DFT results

Mg5O6Zn in Cmmm, #65, (001) biaxial strain, ε = +1% by DFT (PBEsol) => lowest optical phonon at the zone centre (negative if imaginary) 163.3 cm⁻¹, mean electronic relative permittivity 3.526, long-wavelength refractive index (mean over directions) 1.878
ordered Ti0.5Zr0.5O2 in Cmmm, #65, cell parameters taken from HfZrO4 by SevenNet-0 (machine-learned potential) => lowest optical phonon at the zone centre (negative if imaginary) -269.5 cm⁻¹
BrClF2Pb2 in P4mm, #99 by DFT (PBE) => lowest optical phonon at the zone centre (negative if imaginary) 25.65 cm⁻¹, mean electronic relative permittivity 4.772, long-wavelength refractive index (mean over directions) 2.185, birefringence (extraordinary less ordinary index) -0.193
ordered AlSb0.5As0.5 in R3m, #160, (0001) biaxial strain, ε = -1.6% by PET-OMat-S (machine-learned potential) => lowest optical phonon at the zone centre (negative if imaginary) 56.96 cm⁻¹